Calculated properties

| crystal | system | theory | remark | result |
|---|---|---|---|---|
| amorphous SiO2 film surface with an areal OH density of 4.1/nm² | MoF6 adsorbed on a full inhibitor layer of trimethoxy(propyl)silane (bound by Si(nPr)(OMe)3 + H* → SiC5H13O2* + CH4O; 2.8 per nm²), lateral cell area: 1.45 nm² | r2SCAN+rVV10 | one patch of a glass that a learned potential made; the slab has a lower form | d_min(F_molecule–H_inhibitor) 2.46 Å; precursor Mo height relative to the top of the undisturbed layer (highest heavy atom) 1.2 Å; net Bader charge of the adsorbed molecule -0.07 e |
| clean TiN (100) facet | MoF6 adsorbed on a full inhibitor layer of butylphosphonic acid (bound by BuPO3H2 → PC4H10O3* + ½ H2; 5.6 per nm²), lateral cell area: 1.78 nm² | r2SCAN+rVV10 | the adsorbed precursor is ionized, so this holds only at about one per cell | d_min(F_molecule–H_inhibitor) 2.32 Å; precursor Mo height relative to the top of the undisturbed layer (highest heavy atom) 2.6 Å; net Bader charge of the adsorbed molecule -0.62 e |
| amorphous Si3N4, surface groups: 4.3 NH2/nm² + 4.3 NH/nm² | WF6 adsorbed on a full inhibitor layer of acetylacetone (enol) (bound by Hacac + NH2* → C5H7O2* + NH3; 3.4 per nm²), lateral cell area: 1.16 nm² | r2SCAN+rVV10 | one patch of a glass that a learned potential made; the slab has a lower form | d_min(F_molecule–H_inhibitor) 2.49 Å; precursor W height relative to the top of the undisturbed layer (highest heavy atom) 1.6 Å; net Bader charge of the adsorbed molecule -0.10 e |
| bare W(110) | MoF6 adsorbed on a full inhibitor layer of pyridine (bound by pyridine → C5H4N* + ½ H2; 4.7 per nm²), less one molecule per cell,, 1.48 nm² cell | r2SCAN+rVV10 | it binds more strongly between the inhibitors; the adsorbed precursor is ionized, so this holds only at about one per cell | d_min(F_molecule–H_inhibitor) 2.19 Å; precursor Mo height relative to the top of the undisturbed layer (highest heavy atom) 1.4 Å; net Bader charge of the adsorbed molecule -0.95 e |